Simulation summary

compound; symmetry; case; functional; result
aluminum thiophosphate; -; 2D sheet; GGA-PBEsol; EA 4.15 eV
CaNiOS; Pmmm; -; SCAN; "D(E) averaged from about 0.2 eV below to about 0.2 eV above E_F 0.201 states/eV per atom; average Fermi velocity 5.354 10⁵ m/s; spin polarization P close to the Fermi level -22.80 %; highest spin magnetic moment among all atomic sites 1.040 μB"